DFT results

We ran ωB97X-D3(BJ) on gaseous ScCp2 (name: bis(cyclopentadienyl)scandium) and found that its shortest center-to-ligand Sc-C distance is 2.402 Å, its longest centre–ligand distance r_max(Sc–C) is 2.485 Å and its Cp(centroid)–Sc–Cp(centroid) angle is 179 °.